{"compound": "tetragonal SrRa4O5", "space_group": "I4/m", "method": "DFT (r2SCAN)", "formation enthalpy [eV per atom]": -2.59}
{"compound": "Ge2O3", "space_group": "R-3", "method": "rVV10", "V/N [Å³ per atom]": 13.8}
{"compound": "CdAs2", "space_group": "I4122", "system": "-1.5% uniaxial strain along [110]", "method": "TM", "theoretical smallest direct gap [eV]": 0.905}
{"compound": "hexagonal ZnRbSb", "space_group": "P63/mmc", "method": "DFT-PBEsol", "θD^el [K]": 208.6}
{"compound": "trigonal VWS3Se", "space_group": "P3m1", "system": "under biaxial strain of +0.5% in the (0001) plane", "method": "r²SCAN+D3(BJ)", "remark": "without LO-TO splitting", "highest Γ-point phonon frequency [cm⁻¹]": 437}
{"compound": "orthorhombic InAg", "space_group": "Amm2", "method": "r²SCAN+SOC", "remark": "doubtful", "electronic DOS in a window of about ±0.2 eV centered on the Fermi energy [states/eV per atom]": 0.353}
{"compound": "monoclinic CaSb2S3O", "space_group": "Cm", "method": "DFT-PBEsol", "me* [m_e]": 0.46}
{"compound": "InNbO4", "space_group": "Pnc2", "method": "r²SCAN+D3(BJ)-ATM", "frequency of the lowest Γ-point optical mode (negative values denote imaginary frequencies) [cm⁻¹]": 129.1, "ε∞ (isotropic average)": 4.825, "n∞ (orientational average)": 2.197}